Calculations on TiNbN2 in P4/mmm with PBEsol yield a density of electronic states g(E) within roughly 0.2 eV on either side of the Fermi level of 0.462 states/eV per atom.
With PBEsol, we obtain for beta-Si3N4 (under uniaxial strain of +1.2% in the [1-100] direction) a unit-cell parameter a of 7.686 Å, a cell parameter along the c axis of 2.907 Å, a mass per unit volume of 3.160 g/cm3, a mean NN distance of 1.740 Å, a shortest Si nearest-neighbour distance of 1.737 Å and a d_max from Si to its first coordination shell of 1.749 Å. Experimentally, unstrained Si3N4 (β, P63/m) has a = 7.606, c = 2.909 Å and a density of 3.2 g/cm³ (whisker).
With PBEsol, we obtain for hexagonal Mg2PtPb in P63/mmc, hexagonal an E_form of -0.39 eV/atom.
Calculations on Nb3W2Mo2 in Fmm2 (+0.75% biaxial strain in the (001) plane) with PBEsol yield a density of electronic states g(E) within roughly 0.2 eV on either side of the Fermi level of 0.650 states/eV per atom, an E_strain of 1.567 meV atom⁻¹ and a mean in-plane normal stress in the tension-positive convention of 2.486 GPa.